{"formula": "normal-density amorphous SiO2 generated by bond switching", "case": "one NH3 molecule, at one cell's bottleneck, in a ring of 7 Si and 7 O atoms, centred 2.33 Å from the nearest atom of the undisturbed glass, closest contact H to O 1.99 Å", "xc": "transition-state theory on r2SCAN+rVV10", "remark": "not checked against measurements; the glass is a bond-switching model; may hold only below about 10^1 Pa; uncertain by an order of magnitude or more; a real film may be far more permeable", "log_10 of the 25 °C dilute-gas permeability through that cell, expressed in mol s⁻¹ m⁻¹ Pa⁻¹": -25.4}